DFT results

* Mg2FeO4 in I41/amd: r2SCAN+U computed band gap 0.00 eV
* NaZn(SO4)F in C2/c: hybrid DFT (HSE06) computed band gap 6.54 eV
* Rb7Fe2F11 in C2/c: r2SCAN+U largest atomic moment 3.45 μB, magnetisation 0.00 T, lead of parallel spins over the best other order -54 meV per magnetic atom
* Mo2N in I41/amd, without spin polarization: DFT (PBE) density 9.41 g/cm³, cohesive energy 6.23 eV/atom, states at Fermi level 0.77 per eV per atom [experiment: Mo2N (β, tetragonal, I41/amd): density 9.3 g/cm³]